DFT results

## (101)-oriented Ba$_{5}$O$_{4}$ surface (space group I4/m, No. 87), 9.3-Å-thick slab
r2SCAN+D3(BJ) results
electron affinity (EA): 2.39 eV

## V2ZnN (space group P63/mmc), (10-10) surface, 5.0 Å film
AM05 results
remark: doubtful: it includes the strain energy of another functional's geometry
specific surface energy: 2.81 J m-2

## Ga$_{2}$HfZr$_{2}$ (space group P4/mbm, No. 127)
r2SCAN+rVV10 results
E$_{f}$: -0.61 eV per atom

## MoO3-II (space group P21/m), Lu substituting for Mo, 1 in 8
rVV10 results
remark: doubtful
calculated width of the largest electronic gap close to E$_{F}$: 1.151 eV
experiment: undoped MoO3 (Pnma): optical gap 3.05 eV

## ordered In$_{0.4}$Ga$_{0.6}$N (space group Imm2, No. 44), Cd$_{\mathrm{Ga}}$ center (site 2 of 2), 1 out of 9
DFT (PBEsol) results
remark: doubtful
net spin magnetization integrated over the cell: 0.184 μ_B
maximum atom-resolved spin moment: 0.025 μ_B

## W$_{2}$C (tungsten semicarbide), thin (11-20)-oriented layer, thickness ≈ 10 Å, Nb substituted for the outermost W
HSE06 hybrid DFT results
near-Fermi-level density of states (DOS, window half-width ≈ 0.2 eV): 0.385 states/eV per atom

## (100)-oriented BiLaO$_{3}$ surface (space group Pnma, No. 62), 6.5-Å-thick slab
HSE06 hybrid DFT results
electron affinity (EA): 2.49 eV

## Ag$_{2}$HgSSe$_{3}$Sn (space group Cm, No. 8), Ga$_{\mathrm{Hg}}$ center, 1 out of 4
HSE06 hybrid DFT results
remark: doubtful: it includes the strain energy of another functional's geometry
substitution energy E$_{sub}$: -0.26 eV

## AgGa$_{9}$Y$_{2}$ (space group P4/mmm, No. 123), Ag$_{\mathrm{Y}}^{×}$ center, 24-atom supercell
DFT (PBEsol) results
near-Fermi-level density of states (DOS, window half-width ≈ 0.4 eV): 0.367 states/eV per atom

## Ag3PS4 (space group Pmn21), Au substituting for P, 1 in 4
r2SCAN meta-GGA results
substitution energy E$_{sub}$: 3.44 eV

## FeO$_{6}$Pd$_{2}$, V$_{\mathrm{Fe}}^{×}$ center in a sheet, 36-atom supercell
DFT-LDA results
work function φ: 7.68 eV

## L12 Pd$_{3}$Sn, W$_{\mathrm{Sn}}$ center, 1 out of 8
r2SCAN meta-GGA results
unit-cell parameter a: 3.988 Å
avg. dopant–NN distance (12 neighbors): 2.747 Å
lattice volume change on a per-atom basis: -1.043 %

## Nb$_{3}$V (space group Fm-3m, No. 225)
DFT (PBEsol) results
near-Fermi-level density of states (DOS, window half-width ≈ 0.2 eV): 1.624 states/eV per atom
mean carrier speed at the Fermi energy: 4.446 10⁵ m/s

## (100)-oriented CeRh$_{2}$Sn$_{2}$ surface (space group P4/nmm, No. 129), 4.4-Å-thick slab
DFT (PBEsol) results
net spin moment: 0.00 μB per atom

## BaCaFeO$_{6}$Sr (space group F-43m, No. 216), V$_{\mathrm{O}}^{×}$ center, supercell size: 30 atoms, reference: pure elements
r2SCAN meta-GGA results
formation enthalpy: -0.08 eV

## Au$_{4}$GeZn (space group Fddd, No. 70)
DFT (PBEsol) results
Debye temperature from elastic constants: 134.7 K

## YScCTe (space group P63mc)
DFT (PBEsol) results
V/N: 19.5 Å3/atom

## (110)-oriented C$_{2}$Ge$_{3}$ surface (space group Imm2, No. 44), 11.4-Å-thick slab
DFT-LDA results
electron affinity (EA): 4.39 eV

## ordered Sn$_{0.5}$Ge$_{0.5}$Te (space group Cm, No. 8), Sb$_{\mathrm{Sn}}$ center (site 3 of 4), 1 out of 12
HSE06 hybrid DFT results
calculated width of the largest electronic gap close to E$_{F}$: 0.491 eV
calculated electronic gap between occupied and empty levels: 0.000 eV

## Br$_{2}$PtSe$_{2}$ (space group C2/m, No. 12), freestanding sheet, number of layers: 2
r2SCAN+D3(BJ) results
ionisation energy: 6.27 eV

## 2H-niobium disulphide, Re$_{\mathrm{Nb}}$ center, x_Re = 25%
r2SCAN+D3(BJ) results
near-Fermi-level density of states (DOS, window half-width ≈ 0.4 eV): 0.616 states/eV per atom

## Cu$_{2}$S$_{3}$Si, thin (010)-oriented layer, approximately 11 Å thick, indexed in the unit cell of the ordered structure
rev-vdW-DF2 results
electron affinity (EA): 4.49 eV

## (11-20)-oriented Fe$_{5}$Pt surface (space group R-3m, No. 166), 7.7-Å-thick slab
HSE06 hybrid DFT results
remark: not the ground state
calculated band gap: 0.00 eV

## BiCaIO$_{2}$ (space group Cmcm, No. 63)
DFT (PBEsol) results
unit-cell parameter a: 5.707 Å
cell length b: 13.06 Å
c: 5.644 Å
density: 6.441 g/cm^3
average nearest-neighbor distance ⟨d$_{NN}$⟩: 2.506 Å
average distance from I to its 22 nearest neighbors: 3.824 Å

## MnAl (manganese aluminum) (space group I4$_{1}$/amd, No. 141), (101) slab, 13.2-Å-thick slab
DFT (PBEsol) results
specific surface energy: 2.44 J m-2

## gamma-molybdenum monocarbide (space group P-6m2, No. 187), Au$_{\mathrm{Mo}}$ center, 1 out of 18
r2SCAN meta-GGA results
near-Fermi-level density of states (DOS, window half-width ≈ 0.4 eV): 0.273 states/eV per atom

## HfP$_{2}$Sr (space group R3m, No. 160), Sb$_{\mathrm{P}}$ center (6-fold site), 1 out of 14
DFT (PBEsol) results
near-Fermi-level density of states (DOS, window half-width ≈ 0.4 eV): 0.225 states/eV per atom

## Ag$_{3}$PdSn$_{2}$Zr$_{2}$ (space group Pn-3m, No. 224)
DFT (PBEsol) results
V/N: 18.7 Å3/atom

## Y2Ni2Sn, (010) film, about 11 Å thick, with Pt for the outermost Ni
DFT (PBEsol) results
work function φ: 4.09 eV

## GePd$_{9}$Zr$_{2}$ (space group P4/mmm, No. 123), Nb$_{\mathrm{Zr}}$ center, 1 out of 4
HSE12s results
remark: doubtful: the average over energy may be far from the value at the Fermi level itself, and can even change the other way
near-Fermi-level density of states (DOS, window half-width ≈ 0.4 eV): 0.297 states/eV per atom

## Co$_{2}$TaTi (space group P4/mmm, No. 123)
r2SCAN meta-GGA results
unit-cell parameter a: 2.828 Å
c: 6.620 Å
density: 10.87 g/cm^3
average nearest-neighbor distance ⟨d$_{NN}$⟩: 2.537 Å
shortest nearest-neighbor distance: 2.473 Å

## In4Al4P6SbAs (space group Cm)
PET-MAD-S 1.6 (machine-learned potential) results
longitudinal sound velocity v$_{l}$ (polycrystalline): 5.198 km/s
aggregate shear-wave velocity V$_{S}$: 2.845 km/s
Debye temperature from elastic constants: 326.1 K